Mg6 O8 Sn1 (Fm-3m, #225), at a temperature of 600 K by DFT (r2SCAN) → frequency below which phonons contribute 50% of κL 99 cm-1, frequency below which phonons contribute 90% of κL 285 cm-1
SnGeO3 (C2/c), at 300 K by DFT (r2SCAN) → frequency below which phonons contribute 50% of κL 49 cm-1, frequency below which phonons contribute 90% of κL 262 cm-1
B2 Cd2 O5 (P-1, #2), at a temperature of 300 K by DFT (r2SCAN) → frequency below which phonons contribute 50% of κL 45 cm-1, frequency below which phonons contribute 90% of κL 149 cm-1
La2 O4 (C2/m, #12), at a temperature of 600 K by DFT (r2SCAN) → frequency below which phonons contribute 50% of κL 72 cm-1, frequency below which phonons contribute 90% of κL 158 cm-1
La1 O1 P1 Zn1 (R-3m, #166), at a temperature of 600 K by DFT (r2SCAN) → frequency below which phonons contribute 50% of κL 52 cm-1, frequency below which phonons contribute 90% of κL 118 cm-1
Mg3 Sn1 Te4 (P2/c, #13), at a temperature of 300 K by r²SCAN+rVV10 → frequency below which phonons contribute 50% of κL 33 cm-1, frequency below which phonons contribute 90% of κL 70 cm-1
O7 Ru1 Y3 (C222_1, #20), at a temperature of 300 K by DFT (r2SCAN) → frequency below which phonons contribute 50% of κL 54 cm-1, frequency below which phonons contribute 90% of κL 316 cm-1
Ca1 O6 Te1 Zn2 (R3, #146), at a temperature of 300 K by DFT (r2SCAN) → frequency below which phonons contribute 50% of κL 60 cm-1, frequency below which phonons contribute 90% of κL 236 cm-1
karrooite (MgTi2O5) (Cmcm, #63), at a temperature of 300 K by DFT (r2SCAN) → frequency below which phonons contribute 50% of κL 76 cm-1, frequency below which phonons contribute 90% of κL 256 cm-1
Mn1 O6 Pd2 (P-31m, #162), at a temperature of 600 K by r²SCAN+rVV10 → frequency below which phonons contribute 50% of κL 120 cm-1, frequency below which phonons contribute 90% of κL 244 cm-1
Ca4Bi2Te (I-42d), at 300 K by r²SCAN+rVV10 → frequency below which phonons contribute 50% of κL 33 cm-1, frequency below which phonons contribute 90% of κL 67 cm-1
La1 Mo1 O4 (C2/c, #15), at a temperature of 300 K by r²SCAN+U → frequency below which phonons contribute 50% of κL 61 cm-1, frequency below which phonons contribute 90% of κL 329 cm-1